compound & space group & case & method & remark & result \\
\hline
FeSi-type PtAl & - & point defect Sn$_\text{Pt}$, 1 in 16 & r2SCAN+SOC & doubtful: it includes the strain energy of another functional's geometry & substitution energy 3.89 eV \\
geikielite (magnesium titanate) & R$\bar{3}$, no. 148 & point defect Bi$_\text{Ti}$, 1 in 8 & TASK & - & net spin magnetization integrated over the cell 1 μ_B; largest single-site spin moment (m$_{max}$) 0.171 μ_B \\
rhombohedral chromium(III) chloride & - & isolated sheet, 2 layers & r2SCAN+rVV10 & - & EA 4.94 eV \\
AgZnPS$_{3}$O & P1, no. 1 & - & r2SCAN meta-GGA & - & formation energy -0.78 eV/atom \\